GaGe8As (R3m, rhombohedral), temperature: 300 / HSE06 / κ_L,c (300 K, BTE, HSE06): 37.08 W/(m K)
2H-molybdenum diselenide / PBEsol, with HSE06's band energies / electron weighted mobility μ_w: 450 cm²/Vs / mobility of electrons along the unique axis c of a uniaxial crystal: 170 cm²/Vs
Ta3LaO6 (P6_322, hexagonal) / HSE06 / total magnetic moment per atom: 0.00 μ_B/atom
AlZn6Cu6 (Fmm2, orthorhombic), (010)-oriented surface / r²SCAN / E_vac − E_F: 4.70 eV
NbTa2YLa2O12 (C2/c, monoclinic) / HSEsol / theoretical bandgap energy: 5.35 eV
NiIr2S4 (Fd-3m) / r²SCAN / enthalpy of formation: -0.49 eV per atom
Nb3Ti (P2/m, monoclinic) / anisotropic Eliashberg theory in r²SCAN / anisotropic Migdal–Eliashberg critical temperature T_c (r²SCAN, SOC-corrected where applicable): 15.6 K
Os3MoSi4 (R3, rhombohedral) / time-dependent r²SCAN / position of the main maximum of −Im(1/ε) in TD-DFT: 24.1 eV
TiKO2 (I-42d, tetragonal) / r²SCAN+U / crystallographic density D_x: 3.12 g/cm³ / ΔE vs. competing phases: 92 meV/atom
niobium dioxide (NbO2) (P2_1/c, monoclinic), (100)-oriented surface / r²SCAN+rVV10 / surface energy σ: 1.27 J m-2
PbDy3B (Pm-3m, cubic), (210)-oriented surface / r²SCAN / surface energy σ: 1.40 J m-2
ScBaO3 (Pm-3m, cubic) / r²SCAN / volume per atom: 14.6 Å3/atom
RhIrSb2Se2 (P21) / r²SCAN / enthalpy of formation: -0.59 eV per atom
rhombohedral GeSe (R3m) / HSE06 / total magnetic moment per atom: 0.00 μ_B/atom
beta-HfB2O5 / harmonic phonons in HSE06 (as a correction to r²SCAN's) / HSE06 frequency of the softest zone-centre optic mode (negative when imaginary): 113 cm-1 / HSE06 hybrid-functional frequency of the top Gamma-point mode excluding the LO shift: 1175 cm-1 / lowest phonon frequency at cell-doubling wavevectors (HSE06, negative if imaginary): 75 cm-1 / largest imaginary phonon frequency (HSE06, given as negative, 0 if none): 0 cm-1 / upper limit of the HSE06 phonon spectrum: 1337 cm-1 / HSE06 mean phonon frequency ⟨ω⟩: 609 cm-1
Cu5Te4 (Pmm2, orthorhombic) / PBEsol / crystallographic density D_x: 7.57 g/cm³ / ΔE vs. competing phases: -4 meV/atom / density of states at the Fermi level: 0.41 per eV per atom